Simulation summary

DFT-r2SCAN gives a vanadium-for-Ta substitution in TaSi₂ [P6₂22] a V Bader charge of 0.93 e, a V magnetic moment of 0 μ_B, a relaxation volume ΔV_rel of -4.9 Å³, a minimum V-Si distance of 2.54 Å and a minimum V-Ta distance of 3.25 Å.
DFT-r2SCAN gives V migration by the vacancy mechanism in NbC [Fm-3m] (on Nb's site, paired with a vacancy of Nb) a Bader atomic charge of vanadium in the transition-state configuration of 1.48 e, a V magnetic moment at the saddle point of 0 μ_B, a relaxation volume at the saddle point of 1.4 Å³ and a minimum V-C distance at the transition state of 2.00 Å.